DFT results

[DFT (PBE)] AuGaBi (P4/nmm): net magnetization = 0.00 Bohr magnetons per atom